Calculated properties

1. tetragonal Ti2Sc3N3O4 (I-4m2, no. 119): DFT-LDA hole effective mass (harmonic mean over directions) 0.356 m_e